GGA-PBEsol gives BePbSnSe3 (P3m1) a density ρ of 6.376 g/cc, a mean NN distance of 2.601 Å, a unit cell dimension a of 3.848 Å, a unit-cell edge length c of 11.61 Å and a Be-site bond length averaged over the 6 nearest neighbours of 2.815 Å.